Simulation summary

Q: What does r2SCAN+rVV10 give for CrZn2S4 (space group P1) (remark: not the ground state; doubtful: it includes the strain energy of another functional's geometry)?
A: The ΔHf is -0.58 eV/atom.

Q: What does DFT-HSE06 give for CdSrGe2As4 (space group P1) (remark: doubtful: it includes the strain energy of another functional's geometry)?
A: The ΔHf is -0.33 eV/atom.

Q: What does MACE-MPA-0 (machine-learned potential) give for BiSnO4 (space group I-4m2)?
A: The ΔHf is -1.42 eV/atom.

Task: estimate the BLYP result for In2Cu2NiAuTa2 (space group P-4m2) (remark: doubtful: it includes the strain energy of another functional's geometry).
Answer: ΔHf 0.21 eV/atom

Task: estimate the DFT-HSE06 result for SbAlO3 (space group Cm).
Answer: ΔHf -2.14 eV/atom

Task: estimate the WC result for In2Sc2YN5 (space group R3m) (remark: doubtful: it includes the strain energy of another functional's geometry).
Answer: ΔHf -1.11 eV/atom

Task: estimate the DFT-HSE06 result for CrW3O12 (space group I4mm) (remark: doubtful: it includes the strain energy of another functional's geometry).
Answer: ΔHf -1.78 eV/atom

Q: What does rVV10 give for Fe3GeTe2 (space group P63/mmc)?
A: The ΔHf is -0.05 eV/atom.